Computed values

the aqueous cleavage of the Al-As bond of Al(OH)2(H2O)-AsH2 (a cluster model of AlAs) by H3PO4, 3 further explicit waters, etchant at 1 mol/L, a path on which the metal first binds the new group by ωB97M-V/SMD//B3LYP-D4 (remark: this method missed its lab check; includes the metal's uptake of water; the metal may hold too few waters) => G(INT3) − G(separated reactants) at 25 °C with the bond intact and a new non-water group bound to the metal -68.1 kJ mol⁻¹, free energy of the product complex with respect to the isolated reactants at 25 °C -114.7 kJ mol⁻¹
the aqueous cleavage of the Si-O bond of SiF3-OAl(OH)3⁻ (a cluster model of a silicate of Al) by water (helped by H3PO4), 3 further explicit waters, etchant at 1 mol/L, associative path by PBE0-D3(BJ)/SMD//B3LYP-D4 (remark: this method missed its lab check; includes the metal's uptake of water; the metal may hold too few waters; forms with a further bridge, which can be much lower, were left out) => Gibbs free energy change for forming the third intermediate (adduct) from the isolated reactants at 25 °C 8.9 kJ mol⁻¹, ΔG of adduct intermediate IM4 with respect to the separate reactants at 25 °C 13.2 kJ mol⁻¹, free energy of the product complex with respect to the isolated reactants at 25 °C -2.8 kJ mol⁻¹
the aqueous cleavage of the Si-O bond of Si(OH)F2-OSiH3 (a cluster model of SiO2) by acid hydrolysis with H3O⁺, 2 further explicit waters, etchant at 1 mol/L, associative path by r2SCAN-D4/SMD//B3LYP-D4 (remark: this method missed its lab check; probably too high, as the hydronium must stay beside the bond) => Gibbs free energy change for forming the third intermediate (adduct) from the isolated reactants at 25 °C 68.2 kJ mol⁻¹, relative Gibbs energy of TS4 (Si-O bond breaking, 25 °C, separated reactants set to zero) 69.8 kJ mol⁻¹, free energy of the product complex with respect to the isolated reactants at 25 °C 42.7 kJ mol⁻¹
H$_{3}$PO$_{4}$/H$_{3}$O⁺ pathway for Si–O cleavage of the SiO_xN_y model cluster Si(NH$_{2}$)(OH)$_{2}$-OSiH$_{3}$ in water, 3 extra explicit H2O, [preassociated etchant] = 1 M, associative mechanism by LC-ωPBE-D3(BJ)/SMD//B3LYP-D4 (remark: this method missed its lab check) => Gibbs free energy change for forming the third intermediate (adduct) from the isolated reactants at 25 °C -14.2 kJ mol⁻¹, Gibbs free energy of TS4 (Si–O cleavage and H transfer) relative to the separated reactants at 25 °C 16.5 kJ mol⁻¹, ΔG of adduct intermediate IM4 with respect to the separate reactants at 25 °C -35.8 kJ mol⁻¹, TS5 Gibbs free energy w.r.t. reactants at infinite separation (H transfer, 25 °C) -2.4 kJ mol⁻¹, ΔG of the fifth intermediate (adduct) vs. separated reactants at 25 °C 1.3 kJ mol⁻¹, free-energy change at 25 °C on going from the separated reactants to the sixth transition state (cleavage of the Si-O bond) 8.9 kJ mol⁻¹
the aqueous cleavage of the Si-O bond of SiF3-OSn(OH)3 (a cluster model of a silicate of Sn) by OH⁻, 3 further explicit waters, etchant at 1 mol/L, associative path by PBE0-D3(BJ)/SMD//B3LYP-D4 (remark: this method missed its lab check; includes the metal's uptake of water; the metal may hold too few waters; forms with a further bridge, which can be much lower, were left out) => Gibbs free energy change for forming the third intermediate (adduct) from the isolated reactants at 25 °C -86.2 kJ mol⁻¹, ΔG of adduct intermediate IM4 with respect to the separate reactants at 25 °C -84.5 kJ mol⁻¹, ΔG of TS5 (Si–O cleavage) vs. separated reactants at 25 °C -60.0 kJ mol⁻¹, free energy of the product complex with respect to the isolated reactants at 25 °C -85.4 kJ mol⁻¹
HF$_{2}$⁻-induced splitting of the Si–Si linkage in SiHF$_{2}$-SiH$_{3}$ (a molecular model of silicon) in water with NH$_{4}$⁺ present, 3 extra explicit H2O, [preassociated etchant] = 1 M, associative mechanism by DLPNO-CCSD(T)/CBS//B3LYP-D4 plus ωB97M-V/SMD solvation (remark: this method missed its lab check) => relative free energy ΔG of the bond-cleaved intermediate Int3 bearing a new group on the centre at 25 °C (separated reactants taken as zero) 43.6 kJ mol⁻¹, free energy of the product complex with respect to the isolated reactants at 25 °C -142.9 kJ mol⁻¹
Al-O bond scission in Al(OH)$_{2}$(H$_{2}$O)-OSi(OH)$_{3}$ (Al silicate cluster model) by H$_{2}$O$_{2}$ in water without O-O bond cleavage, 3 extra explicit H2O, [etchant] = 1 M, incoming ligand coordinates to the metal first by ωB97M-V/C-PCM//B3LYP-D4 (remark: this method missed its lab check; includes the metal's uptake of water; the metal may hold too few waters; forms with a further bridge, which can be much lower, were left out) => G(INT3) − G(separated reactants) at 25 °C with the bond intact and a new non-water group bound to the metal 19.0 kJ mol⁻¹, relative Gibbs energy of TS4 (Al-O bond breaking, 25 °C, separated reactants set to zero) 37.5 kJ mol⁻¹
aqueous reaction of H$_{3}$PO$_{4}$ with Si(NH$_{2}$)$_{2}$(OH)–NHSiH$_{3}$ (a molecular model of silicon nitride) to cleave the Si–N linkage, 1 M etchant, 3 more waters treated explicitly, associative channel by PBE0-D3(BJ)/SMD//B3LYP-D4 (remark: this method missed its lab check) => Gibbs free energy change for forming the third intermediate (adduct) from the isolated reactants at 25 °C -40.3 kJ mol⁻¹, free energy of TS4 (3 hydrogen transfers) relative to the isolated reactants at 25 °C -11.2 kJ mol⁻¹, ΔG of adduct intermediate IM4 with respect to the separate reactants at 25 °C -54.4 kJ mol⁻¹, ΔG of TS5 (Si–N cleavage) vs. separated reactants at 25 °C -24.0 kJ mol⁻¹
Ge(OH)$_{3}$-GeH$_{3}$ as a germanium cluster model, Ge-Ge bond oxidized by CH3CO3H(aq) with HF(aq), multi-step oxidation pathway, 3 extra explicit waters, 1 mol L⁻¹ pre-associated etchant by PBE0-D3(BJ)/SMD//B3LYP-D4 (remark: this method missed its lab check) => Gibbs free energy change for forming the third intermediate (adduct) from the isolated reactants at 25 °C 54.5 kJ mol⁻¹, Gibbs energy of the fourth transition state relative to the separated reactants (Ge-O forms, Ge-Ge breaks, O-O breaks and H transfer, 25 °C) 86.8 kJ/mol, free energy of the product complex with respect to the isolated reactants at 25 °C -345.0 kJ mol⁻¹